First-principles data

crystal, case, theory, remark, result
interstitial molecular H2 in amorphous In-Ga-Zn-O with In:Ga:Zn of 2:3:1, mean over sites beside voids, HISS + transition-state theory with r²SCAN prefactors, a learned potential made the glass; not checked against measurements, "log10 of the lowest-barrier hop rate per second for H2 migration, charge 0, at 100 °C -1.8; log10 of the lowest-barrier hop rate per second for H2 migration, charge 0, at 250 °C 2.3; log10 of the lowest-barrier hop rate per second for H2 migration, charge 0, at 400 °C 4.6"
free-standing (-101) slab of monoclinic (P21/c) HfO2 with 8 cation layers, with 3 HF taken up on each face per 35 Å² cell, one-shot HSE06 on r²SCAN+rVV10 orbitals and geometries, this method missed its lab check; sensitive to the arrangement of H; the k-mesh can miss a band edge, average bulk-referenced IP of the two surfaces 8.75 eV
a-Si3N4 with 4.3 NH2/nm² and 4.3 NH/nm², "dichlorobis(cyclopentadienyl)hafnium adsorbed on a full inhibitor layer of acetylacetone (enol) (bound by Hacac + NH2* → C5H7O2* + NH3; 3.4 per nm²), less one molecule per cell,, 1.16 nm² cell, gas at 10 Pa", transition-state theory on optB88-vdW//r²SCAN+rVV10, not checked against measurements; one patch of a glass that a learned potential made; the slab has a lower form; with estimated vibrations, "log10 of the equilibrium fractional coverage of the molecular (non-dissociated) precursor state at 250 °C, ignoring its reactions -2.5"
gaseous CH2NH2, name: aminomethyl radical, ωB97X-D3(BJ), -, Hirshfeld charge summed over the atoms of the CH2 moiety -0.06 e; Hirshfeld charge summed over the atoms of the NH2 moiety 0.06 e; spin population (Hirshfeld) of the CH2 moiety 0.75; spin population (Hirshfeld) of the NH2 moiety 0.25